DFT results

Q: What does rev-vdW-DF2 give for a sheet of ZrSeHI (two layers, turned 180°, Se over I) (remark: doubtful)?
A: The electron affinity is 2.91 eV.